| compound | system | method | remark | result |
|---|---|---|---|---|
| gas-phase dissociation In(EtCp)Me2⁻ (rearranged) → In(EtCp)Me + CH3⁻ | - | ωB97M-V//ωB97X-D3(BJ) | not checked against measurements | dissociation energy at 0 K 3.03 eV |
| zinc selenide (ZnSe) | Zr_Zn defect | DD-RSH-CAM | a further charge may be stable | highest stable charge state 2 e; lower limit of the stable charge states 0.00 e |
| RuO(OH)(a) → RuO(a) + OH(a) on the ruthenium (10-11) surface | - | optB88-vdW//rev-vdW-DF2 | this method puts whole depositions too far uphill | reaction energy with each species adsorbed separately 0.18 eV |
| single gas-phase pair of neutral Ar and Mo atoms | lowest potential curve found, separated-atom asymptote set to zero | scalar-relativistic ωB97M-V | not checked against measurements | energy relative to the separated atoms at R = 1.2 Å 55.96 eV; energy relative to the separated atoms at R = 1.3 Å 38.01 eV; energy relative to the separated atoms at R = 1.4 Å 25.99 eV; energy relative to the separated atoms at R = 1.5 Å 17.81 eV; energy relative to the separated atoms at R = 1.6 Å 12.19 eV; energy relative to the separated atoms at R = 1.8 Å 5.756 eV |
| the reaction NH3* → NH2* + H* on Mo(110) precovered with 1.7 PhEt per nm² | 1.75 nm² cell, PhEt: ethylbenzene | r2SCAN+rVV10//rev-vdW-DF2 | the same calculation in rev-vdW-DF2 missed its lab check on clean surfaces' barriers; the search may have missed a lower arrangement of the layer; any barrier to entering the layer is left out | apparent activation barrier, referenced to the gas-phase reactant -0.22 eV |
| amorphous indium gallium zinc oxide with an atomic ratio of In:Ga:Zn = 3:1:2 | In atom (neighbours O at 2.08, 2.10, 2.17, 2.17 and 2.25 Å; nearest metal In at 2.98 Å; 2.09 Å from the defect) at an O vacancy (charge +1; the missing O was bonded to 2 In and 1 Ga; nearest metals In at 1.9 Å, In at 2.1 Å, Ga at 2.3 Å, In at 3.3 Å and In at 3.7 Å) | HSE06 on r2SCAN geometries | not checked against measurements; a learned potential made the glass; it may ionize in a larger cell; this method's Ga and In couplings were 30 to 70% too small in two measured radicals; the isotropic part lacks core polarization; this form is never the stable one in HSE06 | A_iso(¹¹⁵In) 1043 MHz; weakest principal hyperfine coupling to the indium-115 nucleus 991 MHz; principal ¹¹⁵In hyperfine coupling constant of intermediate magnitude 994 MHz; ¹¹⁵In hyperfine coupling tensor principal component (largest in magnitude) 1144 MHz |
| surface reaction SiHN(CH3)2_ads → N(CH3)2_ads + SiH_ads on Mo3Si(110), Si termination | - | harmonic transition-state theory on optB88-vdW//rev-vdW-DF2 | the same calculation in rev-vdW-DF2 missed its lab check on barriers | 200 °C forward rate constant, log10(k/s⁻¹) 7.4; 300 °C forward rate constant, log10(k/s⁻¹) 8.6; 400 °C forward rate constant, log10(k/s⁻¹) 9.4; log₁₀(k_−1/s⁻¹), reverse step, per site with θ = 1 for each reacting adsorbate, T = 300 °C 9.8 |
| the gas-phase abstraction Ru(PhEt)(chd) + CH3 → Ru(cyclo[C(CH2CH2)CHCHCHCHCH])(chd) + CH4 | PhEt: ethylbenzene, chd: 1,3-cyclohexadiene | transition-state theory with Eckart tunneling on PBE0-D3(BJ)//ωB97X-D3(BJ) | not checked against measurements | common logarithm of the high-pressure limiting rate coefficient in cm³ molecule⁻¹ s⁻¹ at 100 °C -18.0; common logarithm of the high-pressure limiting rate coefficient in cm³ molecule⁻¹ s⁻¹ at 200 °C -17.2; common logarithm of the high-pressure limiting rate coefficient in cm³ molecule⁻¹ s⁻¹ at 300 °C -16.6; common logarithm of the high-pressure limiting rate coefficient in cm³ molecule⁻¹ s⁻¹ at 400 °C -16.1 |